{"compound": "La8PdGe2", "space_group": "C2/m", "method": "r2SCAN", "mean Bader atomic volume of lanthanum [Å³]": 29.8, "mean Bader atomic volume of palladium [Å³]": 33.7, "mean Bader atomic volume of germanium [Å³]": 34.0}
{"compound": "PbCr3(BO3)4", "space_group": "R32", "method": "r2SCAN+U", "mean Bader atomic volume of lead [Å³]": 17.5, "mean Bader atomic volume of chromium [Å³]": 7.6, "mean Bader atomic volume of boron [Å³]": 1.5, "mean Bader atomic volume of oxygen [Å³]": 12.6}
{"compound": "LaZn2Al6", "space_group": "P4/mmm", "method": "r2SCAN", "mean Bader atomic volume of lanthanum [Å³]": 22.7, "mean Bader atomic volume of zinc [Å³]": 21.5, "mean Bader atomic volume of aluminum [Å³]": 16.3}
{"compound": "FrAuThTe3", "space_group": "Cmcm", "method": "r2SCAN+rVV10", "mean Bader atomic volume of francium [Å³]": 42.8, "mean Bader atomic volume of gold [Å³]": 26.9, "mean Bader atomic volume of thorium [Å³]": 23.2, "mean Bader atomic volume of tellurium [Å³]": 43.2}
{"compound": "BaBi2F12", "space_group": "P1", "method": "r2SCAN+rVV10", "mean Bader atomic volume of barium [Å³]": 24.4, "mean Bader atomic volume of bismuth [Å³]": 11.6, "mean Bader atomic volume of fluorine [Å³]": 14.8}
{"compound": "KRhCdH6", "space_group": "P312", "method": "r2SCAN", "mean Bader atomic volume of potassium [Å³]": 22.6, "mean Bader atomic volume of rhodium [Å³]": 18.1, "mean Bader atomic volume of cadmium [Å³]": 19.7, "mean Bader atomic volume of hydrogen [Å³]": 9.2}
{"compound": "MgAg6Sb", "space_group": "P4/mmm", "method": "r2SCAN", "mean Bader atomic volume of magnesium [Å³]": 6.4, "mean Bader atomic volume of silver [Å³]": 19.7, "mean Bader atomic volume of antimony [Å³]": 22.6}
{"compound": "NbNi3Pt4", "space_group": "I4/mmm", "method": "r2SCAN", "mean Bader atomic volume of niobium [Å³]": 11.4, "mean Bader atomic volume of nickel [Å³]": 10.5, "mean Bader atomic volume of platinum [Å³]": 17.0}
{"compound": "Rb4PbO4", "space_group": "P-1", "method": "r2SCAN", "mean Bader atomic volume of rubidium [Å³]": 27.2, "mean Bader atomic volume of lead [Å³]": 20.4, "mean Bader atomic volume of oxygen [Å³]": 19.8}
{"compound": "C4H7InO5", "space_group": "Cmcm", "method": "r2SCAN+rVV10", "mean Bader atomic volume of indium [Å³]": 11.5, "mean Bader atomic volume of hydrogen [Å³]": 5.9, "mean Bader atomic volume of carbon [Å³]": 7.5, "mean Bader atomic volume of oxygen [Å³]": 16.9}
{"compound": "MgPtSn2", "space_group": "Cmcm", "method": "r2SCAN", "mean Bader atomic volume of magnesium [Å³]": 7.6, "mean Bader atomic volume of platinum [Å³]": 29.3, "mean Bader atomic volume of tin [Å³]": 24.4}
{"compound": "Ag2ZnCl5", "space_group": "C2/c", "method": "r2SCAN+rVV10", "mean Bader atomic volume of silver [Å³]": 19.0, "mean Bader atomic volume of zinc [Å³]": 12.6, "mean Bader atomic volume of chlorine [Å³]": 29.2}